First-principles data

Within r²SCAN, tetragonal intermetallic SrMg6Sn2 in P4/mmm, no. 123 is found to have an imaginary part of the dielectric constant due to interband transitions at 0.5 eV of 27, an imaginary part of the dielectric constant due to interband transitions at 0.75 eV of 30, an imaginary part of the dielectric constant due to interband transitions at 1 eV of 43, an imaginary part of the dielectric constant due to interband transitions at 1.25 eV of 33, an imaginary part of the dielectric constant due to interband transitions at 1.5 eV of 30 and an imaginary part of the dielectric constant due to interband transitions at 2 eV of 26.
Within r²SCAN, Ba2Cu2In in Cmmm is found to have an imaginary part of the dielectric constant due to interband transitions at 0.5 eV of 55, an imaginary part of the dielectric constant due to interband transitions at 0.75 eV of 40, an imaginary part of the dielectric constant due to interband transitions at 1 eV of 24, an imaginary part of the dielectric constant due to interband transitions at 1.25 eV of 16, an imaginary part of the dielectric constant due to interband transitions at 1.5 eV of 16 and an imaginary part of the dielectric constant due to interband transitions at 2 eV of 11.
Within r²SCAN, rhombohedral nickel bismuth sulfide Ni3Bi2S2 in R-3m, no. 166 is found to have an imaginary part of the dielectric constant due to interband transitions at 0.5 eV of 31, an imaginary part of the dielectric constant due to interband transitions at 0.75 eV of 22, an imaginary part of the dielectric constant due to interband transitions at 1 eV of 31, an imaginary part of the dielectric constant due to interband transitions at 1.25 eV of 26, an imaginary part of the dielectric constant due to interband transitions at 1.5 eV of 22 and an imaginary part of the dielectric constant due to interband transitions at 2 eV of 21.
Within r²SCAN, Sc6Zn2ON in Fm-3m is found to have an imaginary part of the dielectric constant due to interband transitions at 3 eV of 8.0 and an imaginary part of the dielectric constant due to interband transitions at 5 eV of 7.2.
Within r²SCAN, tetragonal intermetallic Rh8Pd in I4/mmm, no. 139 is found to have an imaginary part of the dielectric constant due to interband transitions at 0.5 eV of 165, an imaginary part of the dielectric constant due to interband transitions at 0.75 eV of 92, an imaginary part of the dielectric constant due to interband transitions at 1 eV of 68, an imaginary part of the dielectric constant due to interband transitions at 1.25 eV of 56, an imaginary part of the dielectric constant due to interband transitions at 1.5 eV of 46 and an imaginary part of the dielectric constant due to interband transitions at 2 eV of 28.
Within r²SCAN, Hf3Pd2Zn4 in C2/m is found to have an imaginary part of the dielectric constant due to interband transitions at 0.5 eV of 75, an imaginary part of the dielectric constant due to interband transitions at 0.75 eV of 48, an imaginary part of the dielectric constant due to interband transitions at 1 eV of 37, an imaginary part of the dielectric constant due to interband transitions at 1.25 eV of 31, an imaginary part of the dielectric constant due to interband transitions at 1.5 eV of 26 and an imaginary part of the dielectric constant due to interband transitions at 2 eV of 23.
Within r²SCAN, Pd6Au5Ga in Immm is found to have an imaginary part of the dielectric constant due to interband transitions at 3 eV of 9.6 and an imaginary part of the dielectric constant due to interband transitions at 5 eV of 5.1.
tetragonal intermetallic MgTiPt2Bi2 in I-42d, no. 122 was studied in r²SCAN, where its imaginary part of the dielectric constant due to interband transitions at 3 eV equals 16 and its imaginary part of the dielectric constant due to interband transitions at 5 eV equals 10.